r2SCAN predicts that the Σ11 (332)[1-10] symmetric tilt grain boundary in rock-salt HfN (remark: not checked against measurements) has a work of cohesion of the perfect crystal across the grain-boundary planes of 4.92 J/m^2.